formula & case & method & result \\
\hline
transition state of the gas-phase ligand exchange SiH(N(CH3)2)3 + SiH2Cl2 → SiCl(N(CH3)2)3 + SiH3Cl & S = 0 pathway & ωB97X-D3(BJ) & Si···H separation in the nascent bond 1.52 Å; MBO of the forming Si–H bond 0.64 \\
the transition state of the gas-phase ligand exchange SiH2I2 + BCl3 → SiHClI2 + BHCl2 & singlet path & ωB97X-D3(BJ) & breaking Si–H bond length 1.64 Å; Mayer bond order of the scissile silicon–hydrogen bond 0.48; breaking B–Cl bond length 1.90 Å; Mayer bond order of the scissile boron–chlorine bond 0.88; Si···Cl separation in the nascent bond 2.44 Å; MBO of the forming Si–Cl bond 0.52 \\
SiH₂I₂ + CH₃C(O)OH → SiHI₂OC(CH₃)(O) + H₂ TS (protolysis, gas phase) & S = 0 pathway & ωB97X-D3(BJ) & breaking Si–H bond length 1.66 Å; Mayer bond order of the scissile silicon–hydrogen bond 0.48; breaking H–O bond length 1.22 Å; Mayer bond order of the scissile hydrogen–oxygen bond 0.43; Si···O separation in the nascent bond 1.77 Å; MBO of the forming Si–O bond 0.89 \\
SiH₂I₂ + CH₃CH(CH₃)OH → SiHI₂OCH(CH₃)₂ + H₂ TS (protolysis, gas phase) & S = 0 pathway & ωB97X-D3(BJ) & breaking Si–H bond length 1.72 Å; Mayer bond order of the scissile silicon–hydrogen bond 0.57; breaking H–O bond length 1.14 Å; Mayer bond order of the scissile hydrogen–oxygen bond 0.47; Si···O separation in the nascent bond 1.77 Å; MBO of the forming Si–O bond 0.80 \\